DFT results

Compound & Space group & Theory & Result \\
\hline
Y2Te3 & C2/c & DFT-r2SCAN & electronic band gap at the r2SCAN level without SOC 0.87 eV \\
AgPd2Se3 & P-3m1 & DFT-r2SCAN & mean Ag Bader volume 20.2 Å³; mean Pd Bader volume 16.9 Å³; mean Se Bader volume 23.1 Å³ \\
Ti$_{4}$CrIn$_{3}$ & P4/mmm & DFT-r2SCAN & absorption cross section per unit volume of a small sphere in water from 400 to 700 nm 12 μm²/μm³; absorption cross section per unit volume of a small sphere in water from 700 to 1350 nm 4.5 μm²/μm³ \\
Li$_{4}$Np$_{3}$TiS$_{8}$ & R$\bar{3}$m & DFT-r2SCAN & magnitude of the Np spin magnetic moment with spin-orbit coupling 3.38 μB; magnitude of the Ti spin magnetic moment with spin-orbit coupling 1.07 μB; net spin magnetic moment including spin–orbit interaction 12.61 μB per formula unit \\
CsNpSnSe$_{3}$ & P2$_{1}$/m & r2SCAN+rVV10 & shortest Sn–Se bond length 2.63 Å; shortest Np–Se bond length 2.90 Å; shortest Cs–Se bond length 3.59 Å \\
MgMoO$_{4}$ (magnesium molybdate) & Cmcm & DFT-r2SCAN & a-axis hole mass m$_{h}$,a 0.75 mₑ; c-axis hole effective mass 2.2 mₑ; hole mass along the b-axis 3.7 mₑ \\
Mn$_{2}$CrSe$_{4}$ & P1 & DFT-r2SCAN & mean Cr Bader volume 11.8 Å³; mean Mn Bader volume 11.8 Å³; mean Se Bader volume 31.6 Å³ \\
Rb$_{2}$LiScBr$_{6}$ & Fm$\bar{3}$m & r2SCAN+rVV10 & electron DOS effective mass 10 mₑ; conduction band effective density of states N$_{c}$ at 300 K 8.1e+20 cm⁻³; gap to the next-higher conduction band 0.00 eV; effective mass (holes) 1.5 mₑ; density-of-states mass m$_{d}$* for holes 5.8 mₑ; N$_{V}$ (300 K) 3.5e+20 cm⁻³ \\
RaIrF6 & R-3 & DFT-r2SCAN & theoretical smallest direct gap 0.62 eV \\
TmNiGe$_{2}$ & Cmcm & DFT-r2SCAN & optical reflectivity R at 450 nm 48 %; optical reflectivity R at 550 nm 48 %; optical reflectivity R at 633 nm 49 %; optical reflectivity R at 650 nm 49 % \\
Mg$_{3}$NiIr$_{2}$ & Cmmm & DFT-r2SCAN & per-atom electron population of the occupied Ni(3d) states 9.0; occupied Ni 3d band centre relative to E$_{F}$ -1.41 eV; per-atom electron population of the occupied Ir(5d) states 8.6; occupied Ir 5d band centre relative to E$_{F}$ -2.01 eV \\
Ag$_{4}$Cl$_{3}$F & Pmmn & DFT-r2SCAN & average net Bader charge per Ag atom 0.62 e; average net Bader charge per Cl atom -0.57 e; average net Bader charge per F atom -0.77 e \\